RPBE on rescaled r2SCAN geometries predicts that an isolated [100] wire in vacuum, 0.63 nm in diameter, of ZrN (Fm-3m) (12 atoms per unit cell, composition Zr$_6$N$_6$) (remark: this method missed its lab check on elements' work functions) has a work function Φ of 2.44 eV.